{"formula": "Ca2WO5", "sg": "P21/c", "xc": "HSE06", "calculated band gap [eV]": 4.37}
{"formula": "NaLiCdSiTe₄", "sg": "I-4", "xc": "HSE06+D3", "net magnetic moment [μB per atom]": 0.00}
{"formula": "RaBa₃SrO(O₂)₄", "sg": "I4mm", "xc": "G₀W₀@r2SCAN, before the exciton", "calculated band gap by G0W0, before the exciton [eV]": 4.12}
{"formula": "Rh2TlAs2", "sg": "Amm2", "xc": "r2SCAN", "formation energy [eV per atom]": -0.40}
{"formula": "YPd5Tl2", "sg": "I4/mmm", "xc": "r2SCAN", "density [g/cm³]": 11.80, "energy above competing phases [meV/atom]": 85, "cohesive energy [eV/atom]": 4.07, "states at Fermi level [per eV per atom]": 0.29}
{"formula": "KSc₂AsS₂", "sg": "P-3m1", "case": "(01-12) surface", "xc": "r2SCAN+rVV10", "surface energy [J/m²]": 0.62}
{"formula": "full-Heusler Rh₂MnSn", "case": "(111) surface", "xc": "r2SCAN", "surface energy [J/m²]": 1.80}
{"formula": "SrGaSbO", "sg": "P6₃mc", "xc": "r2SCAN+rVV10", "shear modulus [GPa]": 31, "Young's modulus [GPa]": 78}
{"formula": "NaLaYAl₇C₇", "sg": "P3m1", "xc": "r2SCAN", "formation energy [eV per atom]": -0.27}
{"formula": "half-Heusler MgPdSb", "sg": "F-43m", "case": "(110) surface", "xc": "RPBE", "adsorption energy of H by RPBE [eV]": 0.02}
{"formula": "Ti₂AlSi₃", "sg": "Amm2", "case": "(001) surface, slab: large", "xc": "BEEF-vdW, on RPBE's structures", "adsorption energy of H by BEEF-vdW [eV]": 0.33}
{"formula": "ordered Mg₀.₂₅Hg₀.₇₅S", "sg": "I-42m", "xc": "r2SCAN", "density [g/cm³]": 6.25, "energy above competing phases [meV/atom]": 38, "cohesive energy [eV/atom]": 2.41}
{"formula": "CNS₂F₅", "sg": "P-1", "case": "(01-2) surface", "xc": "r2SCAN+rVV10", "surface energy [J/m²]": 0.11}
{"formula": "Cu2ZnSiTe4", "sg": "Pmn21", "case": "interstitial H", "xc": "r2SCAN, against HSE06's band edges", "defect's donor level, below the conduction-band bottom [eV]": 0.94, "defect's acceptor level, above the valence-band top [eV]": 0.24, "defect's deepest level, from the nearer band edge [eV]": 0.24, "formation energy of interstitial H⁺ at the valence-band top [eV]": 1.54}
{"formula": "RbBa2Ni5Ge5", "sg": "P4/nmm", "xc": "r2SCAN+rVV10", "density [g/cm³]": 5.76, "energy above competing phases [meV/atom]": 49, "cohesive energy [eV/atom]": 4.27, "states at Fermi level [per eV per atom]": 0.56}
{"formula": "Ni₃Cd₂Ga₂", "sg": "I4/mmm", "xc": "r2SCAN", "shear modulus [GPa]": 41, "Young's modulus [GPa]": 111}